BiMgZnInO6 (R3) by DFT (r2SCAN) -> shear modulus 69 GPa, Young's modulus 179 GPa
V(110)–YOF(0001) interface by r2SCAN+rVV10 -> spacing 2.21 Å
t-ZrO2(100) on a tetragonal GeO2(100) substrate by r2SCAN+rVV10 -> work of separation 0.580 J/m², shortest distance across 2.48 Å, interface dipole 0.0373 eV
R-3m Sb2Te3(0001) on Cm ScAl3N4(010) [wurtzite (11-20)] by r2SCAN+rVV10 -> work of separation 0.469 J/m², shortest distance across 2.93 Å, interface dipole 0.0551 eV